{"compound": "Ba2Zn4Sn3Bi", "space_group": "P-4m2", "method": "r²SCAN", "magnitude of the Bi quadrupole coupling constant [MHz]": 573, "highest Bi NQR frequency [MHz]": 95.4}
{"compound": "MnPd14Bi", "space_group": "P4/mmm", "method": "r²SCAN", "magnitude of the Bi quadrupole coupling constant [MHz]": 57.3, "highest Bi NQR frequency [MHz]": 9.54}
{"compound": "V2CuSb3", "space_group": "P-4m2", "method": "r²SCAN", "magnitude of the Cu quadrupole coupling constant [MHz]": 1.29, "highest Cu NQR frequency [MHz]": 0.644}
{"compound": "LaAu2Sb", "space_group": "Pmmn", "method": "r²SCAN", "magnitude of the Sb quadrupole coupling constant [MHz]": 171, "highest Sb NQR frequency [MHz]": 50.0}